Computed values

AgIn(100) surface (space group #12), t_film = 7.2 Å | PBE | mean distance to the nearest neighbour: 2.986 Å | distance between the film's outermost nuclei: 5.453 Å | shortest distance between two atoms: 2.936 Å
FeCo4 (space group I4/mmm), (110) surface, 3.5 Å film | PBE | mean distance to the nearest neighbour: 2.381 Å | distance between the film's outermost nuclei: 1.884 Å | shortest distance between two atoms: 2.355 Å
HfTiN2(010) surface (space group #12), t_film = 4.6 Å | LDA | mean distance to the nearest neighbour: 2.087 Å | distance between the film's outermost nuclei: 2.996 Å | shortest distance between two atoms: 2.037 Å
corundum-type gallia(0001) surface, t_film = 11.2 Å | PBEsol | mean distance to the nearest neighbour: 1.889 Å | distance between the film's outermost nuclei: 9.143 Å | shortest distance between two atoms: 1.782 Å
Li4Al3GaC4 (space group #215) | PBEsol (remark: doubtful) | mean distance to the nearest neighbour: 2.113 Å | mean distance from Ga to its 4 nearest neighbours: 2.154 Å
ZrSiSe (space group P4/nmm), (101) surface, 13.2 Å film | PBEsol | mean distance to the nearest neighbour: 2.648 Å | distance between the film's outermost nuclei: 12.58 Å | shortest distance between two atoms: 2.453 Å
SnGeO4(010) surface (space group #65), t_film = 10.0 Å | PBE | mean distance to the nearest neighbour: 1.957 Å | distance between the film's outermost nuclei: 9.130 Å | shortest distance between two atoms: 1.871 Å
CoNi2Si6(100) surface (space group #139), t_film = 7.6 Å | PBEsol | mean distance to the nearest neighbour: 2.301 Å | distance between the film's outermost nuclei: 5.790 Å | shortest distance between two atoms: 2.256 Å
TaIrS4 (space group #31), two-dimensional structure, N = 2 layers | PBE+D3(BJ) | mean distance to the nearest neighbour: 2.393 Å | height between the outermost atoms: 9.115 Å | mean spacing of the layers: 5.783 Å
TiNbSi4(110) surface (space group #22), t_film = 4.1 Å | PBEsol | mean distance to the nearest neighbour: 2.485 Å | distance between the film's outermost nuclei: 2.269 Å | shortest distance between two atoms: 2.451 Å
argutite (germanium oxide), (001) face, t_film = 7.2 Å | PBEsol | mean distance to the nearest neighbour: 1.841 Å | distance between the film's outermost nuclei: 6.124 Å | shortest distance between two atoms: 1.807 Å
B2 NiAl (space group Pm-3m), (110) surface, 18.2 Å film | PBEsol | mean distance to the nearest neighbour: 2.457 Å | distance between the film's outermost nuclei: 16.35 Å | shortest distance between two atoms: 2.391 Å
TiP-type zirconium monoarsenide(11-20) surface (space group #194), t_film = 9.5 Å | PBEsol | mean distance to the nearest neighbour: 2.614 Å | distance between the film's outermost nuclei: 8.042 Å | shortest distance between two atoms: 2.547 Å
SnO2, (100) film, about 11 Å thick, with S for the outermost O | PBEsol | mean distance to the nearest neighbour: 2.100 Å | height between the outermost atoms: 11.71 Å | distance from a replaced site to the nearest atom of the rest of the film: 2.430 Å
TiCuAl2(110) surface (space group #123), t_film = 6.0 Å | PBEsol | mean distance to the nearest neighbour: 2.595 Å | distance between the film's outermost nuclei: 4.105 Å | shortest distance between two atoms: 2.527 Å
CrBr3 (chromium(III) bromide), two-dimensional structure | PBEsol | mean distance to the nearest neighbour: 2.478 Å | height between the outermost atoms: 2.836 Å | lattice constant a: 6.289 Å | mean distance from Br to its 2 nearest neighbours: 2.478 Å